First-principles data

surface reaction CNH2_ads → NH2_ads + C_ads at the Al/Ir-terminated (110) surface of IrAl by rev-vdW-DF2 (remark: this method missed its lab check; the surface itself rearranges) => activation barrier from the adsorbed reactant 1.68 eV
amorphous In-Ga-Zn oxide (In:Ga:Zn = 1:1:4), Zn atom (bonded to 4 O; 3.98 Å from the defect) at an O vacancy holding one H (charge -1; as H on metal; the missing O was bonded to 1 In and 2 Zn; nearest metals Zn at 1.9 Å, Zn at 1.9 Å, In at 2.5 Å, Zn at 3.0 Å and Ga at 3.1 Å) by HSE06 on r2SCAN geometries (remark: such values missed their lab check; a learned potential made the glass; metals trap two of the electrons, and in HSE06 such forms are almost never as stable as charge +1; includes a lasting rearrangement of the glass) => quadrupole coupling C_Q of ⁶⁷Zn -35.6 MHz
NH2/H-terminated Si(100)-(2×1) (one of each per dimer, all NH2 on the same side of the dimer row), Cl atom (bonded to Si of the surface; accepting an H bond from N) of reacted SiH2Cl2 (split into ClH4NSi (with NH2 from the slab, with no bond to the surface) and Cl (on Si)), coverage 0.85 × 10¹⁴ cm⁻² by HSE06 ΔSCF on r2SCAN+rVV10 geometries (remark: not checked against measurements; other products may be lower) => core-level Cl 2p3/2 binding-energy shift (relative to Cl bonded to Si in gaseous SiH2Cl2) -3.02 eV
gas-phase dissociative ionization e⁻ + MoCl2(NCMe)2 → MoCl(NCMe)2⁺ + Cl + 2 e⁻, NCMe: acetonitrile by r2SCAN-D4//ωB97X-D3(BJ) (remark: not checked against measurements) => thermochemical threshold energy at 0 K 9.67 eV
platinum (space group Fm-3m), copper as a solute on the (111) face, unreconstructed stepped (332) surface, 12.8 Å wide terraces, close-packed B steps with triangular microfacets, decorated with one Cu adatom every 8.3 Å along the edge by DFT (PBEsol) => height above the unrelaxed step edge -0.24 Å, offset from the unrelaxed step edge towards the lower terrace 2.10 Å, shortest Cu-Pt distance 2.44 Å
amorphous SiO2 with 4.1 OH per nm², reaction O-H* + O-AlCl2* → (O)2AlCl* + HCl (later ligand exchange; following O-H* + AlCl3 → O-AlCl2* + HCl; the grafted Al is bonded to one O and one OH of the surface), 1.45 nm² cell by transition-state theory on ωB97M-V//r2SCAN+rVV10 with a CCSD(T) cluster correction (remark: r2SCAN+rVV10 missed its lab check on barriers; one patch of a glass that a learned potential made; the products lie above the transition state) => log10 of the rate constant of crossing the barrier in s⁻¹ (100 °C) -3.6, log10 of the rate constant of crossing the barrier in s⁻¹ (200 °C) 0.0, log10 of the rate constant of crossing the barrier in s⁻¹ (300 °C) 2.3, log10 of the rate constant of crossing the barrier in s⁻¹ (400 °C) 4.0
CSL Σ3 asymmetric tilt grain boundary (441)/(225), common axis [1-10], in fcc silver by DFT (PBEsol) (remark: the same calculation in r2SCAN missed its lab check; sensitive to the k-points) => grain boundary energy 0.252 J/m²
the Σ17 (334)[1-10] symmetric tilt grain boundary in bcc Mo by r2SCAN meta-GGA => radius of the largest interstitial hole, to the nearest nucleus 2.09 Å
zinc-blende boron nitride, V_B, charge -1, spin 1, about Cs symmetry, nucleus: B with 4 N at 1.51 to 1.58 Å, 1.51 Å from the atom with the most spin, mean of 2 alike by r2SCAN on HSE06 geometries => quadrupole coupling eQVzz/h of ¹¹B -0.48 MHz, net spin on the atom (in its Voronoi cell) -0.009 electrons
monoclinic (P21/c) Hf0.5Zr0.5O2 with Cd on 9.38% of the cation sites and compensating vacancies on 4.69% of the O sites, stress-free, one quasi-random Zr15Hf14Cd3O61 cell by DFT (PBEsol) (remark: not checked against measurements) => mean optical permittivity 5.04
one Cs atom on free-standing monolayer 1H-WSe2 with one Se vacancy in the upper face by r2SCAN+rVV10 (remark: not checked against measurements) => barrier to pass through the sheet from where it lands (from above) 10.61 eV, barrier to pass through the sheet from where it lands (from below) 10.08 eV
Σ73 (1 1 12)[1-10] symmetric tilt grain boundary in bcc W by RPBE (remark: not checked against measurements; may depend on the cell's size) => work of separation 5.52 J/m²